DFT results

Si: the Si(001) surface with 3 N and 2 O added, structure f596fa / our DFT code (PBEsol) / E − E_start: -0.56 eV
Na3YBr6 (C2/m), element: Na, temperature: 600, vacancies: 2 / PET-MAD, by classical dynamics / log10 of the Na tracer diffusion coefficient (or its upper bound) at 600 K with 2% Na vacancies, from MD with a universal interatomic potential: -5.17 cm²/s / log₁₀ σ_Na (ionic, 600 K, 2% of Na sites vacant, universal-potential MD, value or upper limit): -0.51 S/cm / Na diffusion activation energy E_a (2% of Na sites vacant, MD with a universal MLIP): 0.42 eV
La3Ni4Si4 (I4/mmm), compare: mixture / BEEF-vdW against the same mixture / formation energy from competing phases (BEEF-vdW): 23 meV/atom
Zr4NbTe4 (I4/m) / DFT-r2SCAN / volume: 24.9 A^3/atom
(001)-oriented RhPt4SnP surface (P4/mmm), another cut / DFT-r2SCAN / surface energy γ: 1.53 J m-2
BAs containing 10^17.9 Be atoms/cm³, grown at 700 °C and anion richness 0.9 (0 = anion-poor, 1 = anion-rich) / VASP (PBEsol) / log₁₀ of the valence-band hole concentration in cm⁻³: 17.77 / log₁₀ solid solubility (cm⁻³): 19.44 / supersaturation in energy terms: -0.519 eV
Al Σ5(210) with Cu and Ni / DFT-PBE / grain-boundary energy γ_GB: -0.171 J m-2 / interfacial work of separation: 2.03 J m-2 / E_seg of the least bound solute: -0.703 eV / dilation perpendicular to the boundary plane: 0.788 Å
La2Hf5Be12 (R-3m) / DFT-r2SCAN / formation energy: -0.14 eV/atom
Tm2TeS2 (Immm) / DFT-PBEsol / PBEsol E_g of the non-f bands at the Hubbard-I valence: 1.6 eV
PrRhGe (P4/nmm) / DFT-r2SCAN / formation energy: -0.92 eV/atom
Rh/Ni/Ru(0001) under −0.2% strain at 190 °C / our DFT code (PBE) / d-band centre position E_d: -1.70 eV / minimum energy change for swapping with a second-layer atom: -0.14 eV / adsorption energy per adsorbed CO: -2.03 eV / C–O stretching mode of atop-bound CO: 2029 cm-1
MoRe2Se4 (P-1), interstitial H atom (H_{i}) / the study of a defect (r2SCAN+rVV10, against HSE06's band edges) / energy of formation of the defect with the Fermi energy at the gap centre, in the growth limit that favours it: 1.94 eV
V2O3(SeO4)2 (C2/c) / an optimally tuned hybrid with spin-orbit coupling / computed band gap: 4.68 eV
NdIr2P2 (P4/nmm) / DFT-r2SCAN / volume: 16.6 A^3/atom
PtGaSi (P4/nmm) / DFT-r2SCAN / volume: 16.6 A^3/atom
Pt2In2Pb (P63/mmc) / DFT-r2SCAN / volume: 22.2 A^3/atom